Crystal  Symmetry  Functional  Result
Zr2CaBaO6  P4/mmm, no. 123  r2SCAN + SOC  valence spin splitting 0.00 meV; valence spin splitting coefficient α 0.00 eV Å; conduction split off energy 0.076 eV; conduction spin splitting 0.00 meV; conduction spin splitting coefficient α 0.00 eV Å
Pb3TeO4I2  Amm2, no. 38  r2SCAN + SOC  valence spin splitting 3 meV; conduction spin splitting 150 meV; conduction spin splitting coefficient α 1.4 eV Å
Na2K2TeS  P4mm, no. 99  r2SCAN + SOC  valence spin splitting 0.00 meV; conduction spin splitting 0.00 meV
AgK5I4  I4/mmm, no. 139  r2SCAN + SOC  valence spin splitting 0.00 meV; valence spin splitting coefficient α 0.00 eV Å; conduction spin splitting 0.00 meV; conduction spin splitting coefficient α 0.00 eV Å
C26H24Cl6Ga2P2  P-1, no. 2  r2SCAN + SOC  valence spin splitting 0.00 meV; valence spin splitting coefficient α 0.00 eV Å; conduction spin splitting 0.00 meV; conduction spin splitting coefficient α 0.00 eV Å
RbBe2InF8  C2/m  r2SCAN + SOC  valence spin splitting 0.00 meV; valence spin splitting coefficient α 0.00 eV Å; conduction spin splitting 0.00 meV; conduction spin splitting coefficient α 0.00 eV Å
AlBa2H7  C2/c, no. 15  r2SCAN + SOC  valence spin splitting 0.00 meV; valence spin splitting coefficient α 0.00 eV Å; conduction spin splitting 0.00 meV; conduction spin splitting coefficient α 0.00 eV Å
C15H14FNO2  C2, no. 5  r2SCAN + SOC  valence spin splitting 0.00 meV; conduction spin splitting 0.00 meV
KNaTeF6  P312  r2SCAN + SOC  valence spin splitting 0.00 meV; conduction spin splitting 0.00 meV
Na2CoAgH6  P-3m1  r2SCAN + SOC  valence spin splitting 0.00 meV; valence spin splitting coefficient α 0.00 eV Å; conduction spin splitting 0.00 meV; conduction spin splitting coefficient α 0.00 eV Å
KLiZn2Br6  C2/c  r2SCAN + SOC  valence spin splitting 0.00 meV; valence spin splitting coefficient α 0.00 eV Å; conduction spin splitting 0.00 meV; conduction spin splitting coefficient α 0.00 eV Å
ThLiRbSe3  Cmcm, no. 63  r2SCAN + SOC  valence spin splitting 0.00 meV; valence spin splitting coefficient α 0.00 eV Å; conduction spin splitting 0.00 meV; conduction spin splitting coefficient α 0.00 eV Å
C30H30N2O16Y2  P-1, no. 2  r2SCAN + SOC  valence spin splitting 0.00 meV; valence spin splitting coefficient α 0.00 eV Å; conduction spin splitting 0.00 meV; conduction spin splitting coefficient α 0.00 eV Å
KAuF6  R-3m  r2SCAN + SOC  valence spin splitting 0.00 meV; valence spin splitting coefficient α 0.00 eV Å; conduction spin splitting 0.00 meV; conduction spin splitting coefficient α 0.00 eV Å
LaTlK2F8  P2/m, no. 10  r2SCAN + SOC  valence spin splitting 0.00 meV; valence spin splitting coefficient α 0.00 eV Å; conduction spin splitting 0.00 meV; conduction spin splitting coefficient α 0.00 eV Å
CdHgS2  R3m, no. 160  r2SCAN + SOC  valence spin splitting 7 meV; valence spin splitting coefficient α 0.43 eV Å; conduction spin splitting 0.00 meV; conduction spin splitting coefficient α 0.22 eV Å
KGeAs  P63mc, no. 186  r2SCAN + SOC  valence spin splitting 58 meV; conduction spin splitting 0.00 meV; conduction spin splitting coefficient α 0.25 eV Å
C30H38N6O4  P-1  r2SCAN + SOC  valence spin splitting 0.00 meV; valence spin splitting coefficient α 0.00 eV Å; conduction spin splitting 0.00 meV; conduction spin splitting coefficient α 0.00 eV Å
Nb3BaO7N  Cm, no. 8  r2SCAN + SOC  valence spin splitting 8 meV; conduction spin splitting 0.00 meV
AgBiSnS4  Imma  r2SCAN + SOC  valence spin splitting 0.00 meV; valence spin splitting coefficient α 0.00 eV Å; conduction spin splitting 0.00 meV; conduction spin splitting coefficient α 0.00 eV Å
C7H8Cl2O4  C2, no. 5  r2SCAN + SOC  valence spin splitting 0.00 meV; conduction spin splitting 0.00 meV
C14H15N5S  P-1, no. 2  r2SCAN + SOC  valence spin splitting 0.00 meV; valence spin splitting coefficient α 0.00 eV Å; conduction spin splitting 0.00 meV; conduction spin splitting coefficient α 0.00 eV Å
N2H8InF5  C2/c, no. 15  r2SCAN + SOC  valence spin splitting 0.00 meV; valence spin splitting coefficient α 0.00 eV Å; conduction spin splitting 0.00 meV; conduction spin splitting coefficient α 0.00 eV Å
Cd2Sr2KSb3  Pnma, no. 62  r2SCAN + SOC  valence spin splitting 0.00 meV; valence spin splitting coefficient α 0.00 eV Å; conduction spin splitting 0.00 meV; conduction spin splitting coefficient α 0.00 eV Å